Computed values

| Compound | Space group | Method | Calculated E_g [eV] |
|---|---|---|---|
| vacancy-ordered double perovskite rubidium hexabromostannate | #225 | rev-vdW-DF2 | 0.95 |